Simulation summary

According to RPBE on rev-vdW-DF2 geometries, one Re atom on defect-free freestanding single-layer 1H-NbS2 (remark: not checked against measurements) has an energy barrier for passing through the monolayer from the landing site of 2.76 eV.
According to rev-vdW-DF2 on r2SCAN+rVV10 geometries, K adatom on free-standing 1L 1H-MoSe2 with one top-face Se atom exchanged for O (remark: not checked against measurements) has an out-of-plane diffusion barrier across the sheet from the top side, from the landing site of 7.46 eV and a through-layer migration barrier for an atom landing on the lower face, relative to its landing site of 6.89 eV.
According to rev-vdW-DF2 on r2SCAN+rVV10 geometries, one Mn atom on defect-free freestanding single-layer 1H-MoSe2 (remark: not checked against measurements; assumes that the spin changes freely) has an energy barrier for passing through the monolayer from the landing site of 0.29 eV.
At the HSE06+rVV10 on r2SCAN+rVV10 geometries level, one Ir atom on free-standing monolayer h-BN with a single B vacancy whose 3 rim atoms are replaced by O (remark: not checked against measurements) shows an energy barrier for passing through the monolayer from the landing site of 1.78 eV.
According to rev-vdW-DF2 on r2SCAN+rVV10 geometries, one Pt atom on free-standing graphene with a single C vacancy, at 6% biaxial tension (remark: not checked against measurements; leaving the opening costs more) has an energy barrier for passing through the monolayer from the landing site of 1.02 eV.
According to r2SCAN+rVV10 on rev-vdW-DF2 geometries, isolated Fe atom on substrate-free 1H-TaS2 single layer with a through-thickness S divacancy, one S atom missing from each face at the same lateral site (remark: not checked against measurements; assumes that the spin changes freely; noisy, as this method makes the sheet falsely magnetic) has an energy barrier for passing through the monolayer from the landing site of 1.60 eV.
According to r2SCAN+rVV10 on rev-vdW-DF2 geometries, one Pd atom on a substrate-free 1H-NbS2 single layer with an isolated S vacancy in the upper atomic plane of S (remark: not checked against measurements; from below, a trap on the path costs more to leave; noisy, as this method makes the sheet falsely magnetic) has an out-of-plane diffusion barrier across the sheet from the top side, from the landing site of 2.12 eV and a through-layer migration barrier for an atom landing on the lower face, relative to its landing site of 1.68 eV.
According to r2SCAN+rVV10, one Ru atom on substrate-free graphene with a V6 hole (one C6 ring removed) and one H attached to each of its 6 rim atoms (remark: not checked against measurements; a lower path may be missing; an electronic state is unsure; a trap on the path costs more to leave) has an energy barrier for passing through the monolayer from the landing site of 0.91 eV.